When the second transition state in the aqueous cleavage of the Si-Si bond of SiH2(OH)-Si(SiH3)3 (a cluster model of silicon) by HF2⁻ (3 further explicit waters, etchant at 1 mol/L, associative path; at this point: Si-Si breaks) is calculated with B3LYP-D4/C-PCM, the Si–Si distance to the leaving group is 2.991 Å and the magnitude of the imaginary frequency ν‡ is 34 cm-1.
When the transition state for gas-phase oxidative addition of Si2H6 to Rh(CH2CHCH2)(CO) to give Rh(CH2CHCH2)(SiH3)2(CO) (via the spin-singlet route) is calculated with ωB97X-D3(BJ), the interatomic distance of the Si–Si bond undergoing cleavage is 2.51 Å, the Si-Si Mayer bond order (breaking bond) is 0.62, the Rh-Si distance (shorter forming bond) is 2.31 Å, the Rh-Si Mayer bond order (shorter forming bond) is 0.62, the Rh-Si distance (longer forming bond) is 2.44 Å and the Rh-Si Mayer bond order (longer forming bond) is 0.58.
When the first transition state in the aqueous cleavage of the Si-Si bond of Si(SiH3)2(OH)-SiH3 (a cluster model of silicon) by HF2⁻ (no further explicit waters, etchant at 1 mol/L, associative path; at this point: Si-F forms and H transfer) is calculated with B3LYP-D4/C-PCM, the Si–Si distance to the leaving group is 2.370 Å, the magnitude of the imaginary frequency ν‡ is 141 cm-1, the length of the forming Si–F bond is 2.326 Å and the ∠(forming bond, bond to LG) is 173 °.
When the second intermediate in the aqueous cleavage of the Si-Si bond of Si(OH)3-SiH3 (a cluster model of silicon) by F⁻ (6 further explicit waters, etchant at 1 mol/L, associative path; at this point: with the bond broken and a new group on the center) is calculated with B3LYP-D4/C-PCM, the Si–Si distance to the leaving group is 4.249 Å, the silicon–fluorine distance in the new bond is 1.616 Å and the bond angle between the newly attached and departing groups is 95 °.
We ran B3LYP-D4/C-PCM on the second transition state in the aqueous cleavage of the Si-Si bond of SiH-Si under the dimer of a nine-atom cage cut from Si(100) and capped with H (a cluster model of silicon) by HF (3 further explicit waters, etchant at 1 mol/L, direct path with no adduct; at this point: 2 H transfers) and found that its Si–Si distance to the leaving group is 4.475 Å and its magnitude of the imaginary frequency ν‡ is 568 cm-1.
We ran B3LYP-D4/C-PCM on the third intermediate in the aqueous cleavage of the Si-Si bond of Si(OH)3-SiH2OH (a cluster model of silicon) by water (3 further explicit waters, in pure water, associative path; at this point: with the bond broken and a new group on the center) and found that its Si–Si distance to the leaving group is 3.967 Å.
We ran B3LYP-D4/C-PCM on the second intermediate in the aqueous cleavage of the Si-Si bond of Si(SiH3)2(OH)-SiH3 (a cluster model of silicon) by HO2⁻ (keeping its O-O bond) (3 further explicit waters, etchant at 1 mol/L, associative path; at this point: with the bond broken and a new group on the center) and found that its Si–Si distance to the leaving group is 4.162 Å.
We ran B3LYP-D4/C-PCM on the first intermediate in the aqueous cleavage of the Si-Si bond of SiH2F-SiH3 (a cluster model of silicon) by F⁻ (3 further explicit waters, etchant at 1 mol/L, associative path; at this point: adduct) and found that its Si–Si distance to the leaving group is 2.357 Å.
When the second transition state in the aqueous cleavage of the Si-Si bond of Si(BH3⁻)(SiH3)(OH)-SiH3 (a cluster model of silicon with boron) by HF2⁻ (3 further explicit waters, etchant at 1 mol/L, direct path with no adduct; at this point: 3 H transfers) is calculated with B3LYP-D4/C-PCM (remark: continuum solvation is poor at so high a charge), the Si–Si distance to the leaving group is 4.087 Å and the magnitude of the imaginary frequency ν‡ is 1054 cm-1.
We ran B3LYP-D4/C-PCM on the first intermediate in the aqueous cleavage of the Si-Si bond of SiH2-SiH2 in the ring SiH2(SiH2)3 (a cluster model of amorphous silicon) by HF (3 further explicit waters, etchant at 1 mol/L, associative path; at this point: adduct) and found that its Si–Si distance to the leaving group is 2.526 Å, its silicon–fluorine distance in the new bond is 1.858 Å and its bond angle between the newly attached and departing groups is 174 °.
When the third intermediate in the aqueous oxidation of the Si-Si bond of Si(SiH3)F2-SiH3 (a cluster model of silicon) by HO2⁻ (3 further explicit waters, etchant at 1 mol/L, multistep oxidation; at this point: adduct) is calculated with B3LYP-D4/C-PCM, the Si–Si distance to the leaving group is 2.359 Å, the silicon–oxygen distance in the new bond is 1.807 Å and the bond angle between the newly attached and departing groups is 94 °.
When the first transition state in the aqueous oxidation of the Si-Si bond of Si(SiH3)(NH2)(OH)-SiH3 (a cluster model of silicon with nitrogen) by peracetic acid (3 further explicit waters, etchant at 1 mol/L, multistep oxidation; at this point: Si-O forms) is calculated with B3LYP-D4/C-PCM, the Si–Si distance to the leaving group is 2.353 Å, the magnitude of the imaginary frequency ν‡ is 107 cm-1, the length of the forming Si–O bond is 2.359 Å and the ∠(forming bond, bond to LG) is 77 °.